Computed values

Task: estimate the r2SCAN result for a Ga atom (bonded to 4 O; 3.59 Å from the defect) at interstitial H (charge -1; as H on metal; nearest metals Ga at 1.5 Å, Ga at 2.6 Å, Ga at 2.6 Å, In at 2.9 Å and Zn at 3.2 Å) in amorphous InGaZnO_x (In/Ga/Zn molar ratio 1/4/1) (remark: not checked against measurements; a learned potential made the glass; usually not the lowest form at this charge; includes a lasting rearrangement of the glass; without the cell's charged background, about 0.2 eV higher per unit of positive charge; with the core hole its sign may differ).
Answer: ΔE_B(Ga 1s, initial state) with respect to the pristine-film Ga average 0.14 eV and Ga 1s BE shift (initial state only, same atom, defective minus pristine) 0.06 eV